First-principles data

Crystal; Space group; Case; Theory; Remark; Energy of formation [eV/atom]; experiment
NbRh2Al5; Cm; -; r2SCAN; -; -0.6; -
Nb3TeSe5; Cm; -; HSE06+D3(BJ); doubtful: it includes the strain energy of another functional's geometry; -0.9; -
As2Ga2InN; P3m1; -; HSE06; doubtful: it includes the strain energy of another functional's geometry; 0.0; -
Cu-Co-Ru compound Cu3Co4Ru; Cm; -; PET-OMat-S (machine-learned potential); -; 0.2; -
NiO6SrTe; P312; -; MS1; -; -1.7; -
Gd2S3-type O3Sc2; -; -; PBEsol; -; -3.5; O3Sc2 (cubic, Ia-3): formation enthalpy = -1908 kJ/mol (298 K)
MoAg2; Cmcm; -; r2SCAN; -; 0.6; -
MnSe2; P-3m1; -; LDA; -; -0.4; MnSe2 (Pa-3): formation enthalpy = -180.5 kJ/mol (single crystal, 298.15 K, recalculated from 630-760 K with estimated heat capacity, emf)
copper lithium molybdenum oxide (Cu2Li2MoO4); C2/m; -; HSE06; doubtful: it includes the strain energy of another functional's geometry; -1.2; -
cadmium lead magnesium oxide (CdPbMg2O4); Pmm2; -; MS0; doubtful: it includes the strain energy of another functional's geometry; -1.6; -
sodium scandium indium chloride (Na2ScInCl6); R3; R3 order with 50% unlike pairs; WC; doubtful: it includes the strain energy of another functional's geometry; -1.9; -
Ti4SnSe6Te4; P3m1; -; SG4; doubtful: it includes the strain energy of another functional's geometry; -0.8; -